{"formula": "niobium gallium germanide (Nb₁₂GaGe₃)", "sg": "No. 202", "case": "(110) facet", "xc": "r2SCAN", "E_surf [J m⁻²]": 2.07}
{"formula": "LiLa2SbS5", "sg": "Pnma", "xc": "r2SCAN", "remark": "without LO-TO splitting", "highest-frequency Γ mode without LO–TO splitting [cm⁻¹]": 560}
{"formula": "BONH₂", "sg": "No. 33", "xc": "HSE06", "calculated minimum direct energy gap [eV]": 7.21}
{"formula": "CsCoO2", "sg": "Cmcm", "xc": "r2SCAN+U", "formation enthalpy [eV per atom]": -1.39}
{"formula": "calcium platinum oxide (CaPtO₃)", "sg": "No. 63", "xc": "PBEsol", "PBEsol orientation-averaged coefficient of linear thermal expansion α at room temperature in the full quasiharmonic approximation [×10⁻⁶ K⁻¹]": 8.1, "fraction of the positive contribution to thermal expansion canceled by modes with negative Grüneisen parameters at room temperature (PBEsol) [%]": 0.00}
{"formula": "sodium scandium indium telluride (Na₂ScIn₃Te₆)", "sg": "No. 164", "xc": "r2SCAN+rVV10", "B_0 [GPa]": 39}
{"formula": "greenockite (CdS)", "case": "temperature: 300", "observed": "thermal conductivity = 20 W/(m K) (300 K, approximate)", "xc": "Boltzmann equation in r2SCAN", "avg. lattice thermal conductivity (LTC) at room temperature with the r2SCAN meta-GGA [W/m·K]": 13.4, "300 K lattice thermal conductivity (LTC) in the lowest-κ direction from r2SCAN Boltzmann transport calculations [W/m·K]": 12.91, "max-to-min anisotropy ratio of the phonon thermal conductivity at room temperature from r²SCAN BTE calculations": 1.10, "average relative linewidth ⟨Γ/ω⟩ at room temperature from the r2SCAN phonon Boltzmann equation [%]": 0.78, "coherence fraction κ_C/(κ_P + κ_C) at room temperature from r2SCAN BTE calculations [%]": 0.30}
{"formula": "BN", "sg": "No. 216", "observed": "band gap = 6.4 eV (zincblende, 300 K)", "xc": "GW (G0W0@r2SCAN)", "calculated band gap [eV]": 6.61}
{"formula": "AgCu2TaSe4", "sg": "P-42m", "xc": "r2SCAN", "total magnetic moment per atom [μB/atom]": 0.00}
{"formula": "Sn₃As₂Te", "sg": "No. 164", "xc": "r2SCAN+rVV10", "total magnetic moment per atom [μB/atom]": 0.00}
{"formula": "CoIrSb6", "sg": "C2/m", "case": "temperature: 300, grain: 50", "xc": "Boltzmann equation in PET-MAD, on a structure that the potential relaxed and DFT didn't", "orientationally averaged κ_ph at room temperature from the BTE with MLIP force constants [W/m·K]": 13.02, "largest principal value of the lattice thermal conductivity tensor at room temperature (machine learning interatomic potential, phonon BTE) [W/m·K]": 13.63, "min. principal κ_L (300 K, BTE, MLIP) [W/m·K]": 12.66, "anisotropy factor κ_lat(max)/κ_lat(min) at room temperature from the BTE with MLIP force constants": 1.08, "isotropic average of κ_l at room temperature in the absence of isotopic disorder (MLFF-based Boltzmann transport calculation) [W/m·K]": 13.13, "average fractional linewidth Γ/ω at room temperature from the phonon BTE with an ML potential [%]": 0.34}
{"formula": "ordered Ge₀.₇₅Si₀.₂₅S₂", "sg": "No. 115", "xc": "TASK", "calculated band gap [eV]": 2.35}
{"formula": "intermetallic AgIn₅", "sg": "No. 123", "case": "(102) facet", "xc": "r2SCAN", "remark": "perhaps lowered by a distortion", "E_surf [J m⁻²]": 0.39}
{"formula": "MgTiNb2O8", "sg": "P2", "case": "no spin", "xc": "r2SCAN", "B_0 [GPa]": 177}
{"formula": "SrCuSF", "sg": "P4/nmm", "xc": "r2SCAN", "B_0 [GPa]": 74}
{"formula": "Ga₂SiAs", "sg": "No. 115", "xc": "r2SCAN", "B_0 [GPa]": 68}
{"formula": "cobalt germanide (CoGe)", "sg": "No. 193", "observed": "CoGe (Ni3Sn4 type, C2/m): density = 8.24 g/cm³ (pycnometric)", "xc": "r2SCAN", "density [g/cm³]": 8.10, "cohesion energy [eV per atom]": 4.37, "electronic DOS g(E_F) [per eV per atom]": 0.342}
{"formula": "CaSn2O4", "sg": "Imma", "xc": "r2SCAN+rVV10", "elastic shear modulus [GPa]": 21, "Young modulus [GPa]": 58}
{"formula": "rubidium selenide (Rb₂Se₅)", "sg": "No. 19", "xc": "r2SCAN+rVV10", "density [g/cm³]": 4.29, "energy above the convex hull of competing phases [meV atom⁻¹]": -13, "cohesion energy [eV per atom]": 2.88}
{"formula": "BeSiN₂", "sg": "No. 115", "case": "temperature: 300", "xc": "Boltzmann equation in the hybrid HSE06", "average lattice thermal conductivity at room temperature (HSE06) [W/m·K]": 284.0, "lattice thermal conductivity along the least conductive direction at room temperature (BTE, HSE06) [W/m·K]": 182.16, "ratio of κ_L along the most conductive direction to that along the least conductive at room temperature (Boltzmann transport, HSE06)": 1.84, "mode-averaged relative phonon linewidth ⟨Γ/ω⟩ (HSE06 + BTE, 300 K) [%]": 0.13, "relative coherence contribution to the lattice thermal conductivity at room temperature (BTE, HSE06) [%]": 0.03}
{"formula": "beryllium hydride (BeH₂)", "sg": "No. 122", "xc": "HSE06", "calculated band gap [eV]": 5.86}
{"formula": "La₃CI₆", "sg": "No. 2", "xc": "r2SCAN", "density [g/cm³]": 4.19, "energy above the convex hull of competing phases [meV atom⁻¹]": 51, "cohesion energy [eV per atom]": 4.23}
{"formula": "HfTiSi2Te2", "sg": "P4mm", "case": "spin-orbit: if heavy", "xc": "Ziman's formula (on r2SCAN's electron-phonon coupling, with PBEsol's spin-orbit correction)", "d ln ρ_e-ph/dT at room temperature (r2SCAN, SOC-corrected where applicable) [% per K]": 0.399}
{"formula": "intermetallic Ti₅Sn₃", "sg": "No. 193", "case": "(101̄1) facet", "xc": "r2SCAN", "E_surf [J m⁻²]": 1.67}
{"formula": "silver tantalum oxide (Ag₃TaO₄)", "sg": "No. 91", "xc": "r2SCANh", "total magnetic moment per atom [μB/atom]": 0.00}
{"formula": "LiAl₃GeSb₂", "sg": "No. 156", "case": "carriers: holes", "xc": "PBEsol, with HSE06's band energies", "acoustic-phonon share of the inverse hole mobility 1/μ_h (nearest 5%) [%]": 15, "hole DOS effective mass from the HSE06 band structure [mₑ]": 0.38}
{"formula": "beryllium cobalt oxide (BeCo₂O₄)", "sg": "No. 62", "xc": "r2SCAN+U+rVV10", "total magnetic moment per atom [μB/atom]": 0.00}
{"formula": "GaAlSb2", "sg": "P-4m2", "xc": "a fit to the RPA's screening (on r2SCAN's bands)", "range-separation parameter [Å⁻¹]": 1.14}
{"formula": "scandium magnesium nitride (Sc₂Mg₅N)", "sg": "No. 166", "xc": "r2SCAN", "B_0 [GPa]": 55}
{"formula": "ZnBe2Te3", "sg": "P3m1", "xc": "r2SCAN+rVV10", "atomic volume [Å3/atom]": 24.3}
{"formula": "copper mercury aluminum telluride (CuHg₂AlTe₄)", "sg": "No. 31", "xc": "r2SCAN+rVV10", "formation enthalpy [eV per atom]": -0.27}
{"formula": "lithium bismuth telluride (LiBiTe₂)", "sg": "No. 43", "xc": "r2SCAN+rVV10", "elastic shear modulus [GPa]": 17, "Young modulus [GPa]": 43}